Calculated properties

Within r2SCAN shifted to the HSE06 gap, ordered Rb₁.₅Na₀.₅OsO₄ [P3̄m1, No. 164] is found to have a RI (long-wavelength limit) of 1.85, an ε∞ of 3.42, a refractive index at 589 nm of 1.94, a birefringence in the long-wavelength limit of 0.068, a birefringence Δn at 589 nm of 0.067 and a direct absorption edge (α = 1 μm⁻¹) of 2.53 eV.
K₂Ce(PO₄)₂ [I4₁/amd, No. 141] was studied in r2SCAN shifted to the HSE06 gap, where its RI (long-wavelength limit) equals 1.73, its ε∞ equals 2.99, its refractive index at 589 nm equals 1.81, its birefringence in the long-wavelength limit equals 0.015, its birefringence Δn at 589 nm equals 0.016 and its Abbe value equals 9.6.
sodium lanthanum protactinium sulfide (NaLa₂PaS₆) [R3, No. 146] was studied in r2SCAN+rVV10 shifted to the HSE06 gap, where its RI (long-wavelength limit) equals 2.33, its ε∞ equals 5.41, its refractive index at 589 nm equals 2.46, its birefringence in the long-wavelength limit equals 0.033, its birefringence Δn at 589 nm equals 0.033 and its Abbe value equals 13.
Within r2SCAN shifted to the HSE06 gap, calcium yttrium neptunium nitride (Ca₃Y₂NpN₆) [C2/m, No. 12] is found to have a RI (long-wavelength limit) of 2.55, an ε∞ of 6.48, a refractive index at 589 nm of 2.73, a birefringence in the long-wavelength limit of 0.113, a birefringence Δn at 589 nm of 0.143 and an Abbe value of 9.4.